Crystal  Space group  Theory  Debye temperature from elastic wave velocities [K]
Sc₃NiCu₂  Cmmm  PBEsol  374.6
RuPd5GeSi2  Amm2  PBEsol  301.8
LaYbSe₂S  Cmc2₁  r2SCAN  231.7
Rh₂As₂TeSe  P2₁  r2SCAN  400.2
Sn3CSi12  Fmm2  PET-MAD-S 1.6 (machine-learned potential)  457.9
Au₆InSb  P-6m2  PBEsol  106.3
Sc₃TaNb₂C₆  C2/m  PBEsol  735.3
Zr6N5O  C2/m  MACE-MPA-0 (machine-learned potential)  565.3
CsCuCdS2  Cmme  PET-OMAD-S (machine-learned potential)  143.6
FePtMn3Ni3  Pm  PET-OMat-S (machine-learned potential)  309.6
FeCoNi₂Pt₄  I4/mmm  MACE-MPA-0 (machine-learned potential)  340.9
Cr₂Hf₂C₃  C2/m  r2SCAN  554.1
Au₃SnSb₂  Fmmm  r2SCAN  164.7
Ni₈B₃C  P422  PET-OMat-S (machine-learned potential)  479.7
Ba2Sr2S3O  I4/mmm  MACE-MPA-0+D3(BJ) (machine-learned potential)  281.4
LaScPd₂  P4/mmm  PBEsol  211.8